Simulation summary

polar orthorhombic (Pca21) HfO2 with Y on 6.25% of the cation sites and Ta on 6.25% of the cation sites ((001) film at +2% biaxial strain, one quasi-random Hf28Y2Ta2O64 cell, uniform polarization reversal with oxygen crossing the cation planes, through Pbcm) was studied in LDA (remark: not checked against measurements), where its switching barrier E<sub>b</sub> equals 155.3 meV per formula unit, its energy of the polarization-reversed state with respect to the starting state, for a fixed dopant arrangement equals 0.0 meV per formula unit and its half the switched polarization along c equals 68.8 μC/cm2.

A manganese dopant on a titanium site (Mn<sub>Ti</sub>) in rutile titanium dioxide (charge -1, spin 2, about D2h symmetry, nucleus: O with 2 Ti at 1.89 to 1.98 Å and 1 Mn at 1.95 Å, 1.95 Å from the atom with the most spin, mean of 4 alike) was studied in PBEsol on HSE06 geometries, where its Fermi contact hyperfine coupling a<sub>iso</sub> of ¹⁷O equals -1.31 MHz, its anisotropic ¹⁷O hyperfine coupling constant b (A∥ = a + 2b) equals 1.60 MHz, its C<sub>Q</sub>(¹⁷O) equals -2.92 MHz and its Voronoi spin population of the atom equals 0.025 electrons.

hydrogen interstitial (H_i) in amorphous Ga-Sn oxide with Ga:Sn = 1:1 (12 sampled sites that can trap electrons, Fermi level at the conduction band minimum) was studied in HSE06 (remark: a learned potential made the glass; not checked against measurements), where its fraction of sites where charge state +1 has the lowest formation energy equals 100 %.

An O atom (neighbours Ga at 1.84 Å (which has 4 O), Ga at 1.88 Å (5 O), In at 2.09 Å (4 O); 2.92 Å from the defect) at an O vacancy with one H 3.9 Å away (charge 0; as H on metal; the missing O was bonded to 1 In and 2 Ga; the metals nearest to the vacant site are Ga at 1.8 Å, In at 1.8 Å, Ga at 2.3 Å, In at 3.3 Å and Ga at 3.5 Å) in amorphous In-Ga mixed oxide with a molar In-to-Ga ratio of 1:5 was studied in LAK on r²SCAN geometries (remark: not checked against measurements; a learned potential made the glass; this form is never the stable one in HSE06), where its ¹⁷O isotropic hfcc equals -54.9 MHz, its principal ¹⁷O HFCC (smallest in magnitude) equals -43.4 MHz, its principal ¹⁷O hyperfine coupling constant of intermediate magnitude equals -43.7 MHz and its principal value of A(¹⁷O) with the largest magnitude equals -77.7 MHz.

Within r²SCAN on HSE06 geometries, a carbon self-interstitial paired with a sulfur dopant on a carbon site (C<sub>i</sub>–S<sub>C</sub>) in 4H-silicon carbide (P6<sub>3</sub>mc) (4H polytype, charge +1, spin 1/2, on the hexagonal site of C, about C1 symmetry, nucleus: Si with 4 C at 1.86 to 1.89 Å, 2.25 Å from the atom with the most spin) is found to have a Voronoi spin population of the atom of 0.027 electrons.

Within r²SCAN + harmonic transition-state theory, diffusion of interstitial chlorine in NbB<sub>2</sub> (niobium diboride) (P6/mmm) (in the fastest direction, along [001], under 1 bar each of HCl and H2, as if the solution stayed dilute and no compound formed) (remark: not checked against measurements; the real crystal is probably full of vacancies, unlike this ideal one; the small cell strains the interstitial, raising its energy; the small cell strains the saddle, raising its energy) is found to have a log₁₀[Φ/(atoms m⁻¹ s⁻¹)] at 100 °C of -158.9, a log₁₀[Φ/(atoms m⁻¹ s⁻¹)] at 400 °C of -80.5 and a log₁₀[Φ/(atoms m⁻¹ s⁻¹)] at 800 °C of -44.1.

Within r²SCAN, a Zn atom (bonded to 4 O; 3.82 Å from the defect) at an O vacancy (charge +2; the missing O was bonded to 2 In and 1 Zn; nearest metals In at 2.1 Å, Zn at 2.2 Å, In at 2.3 Å, Zn at 2.6 Å and Zn at 3.2 Å) in amorphous In-Zn mixed oxide with a molar In-to-Zn ratio of 1:2 (remark: not checked against measurements; a learned potential made the glass; without the cell's charged background, about 0.2 eV higher per unit of positive charge; with the core hole its sign may differ) is found to have a Zn 1s binding energy shift without final-state effects, relative to the Zn average in the defect-free film of 0.12 eV and an initial-state ΔBE(Zn 1s) vs. the same atom without the defect of 0.08 eV.

the dissociation of adsorbed SiH<sub>2</sub>Cl<sub>2</sub> into adsorbed SiH<sub>2</sub>Cl and Cl on Br-covered, Si-terminated tetragonal WSi<sub>2</sub>(112) (6.4 Br nm⁻²) (1.24 nm² cell) was studied in harmonic transition-state theory on r²SCAN+rVV10//rev-vdW-DF2 (remark: the same calculation in rev-vdW-DF2 missed its lab check on clean surfaces' barriers; the surface itself rearranges; the layer rearranges into a higher form than its reference, and a lower one may exist; the layer has a lower arrangement that the search missed), where its base-10 logarithm of the per-site reverse rate constant in s⁻¹ at 300 °C and unit coverages equals -5.6.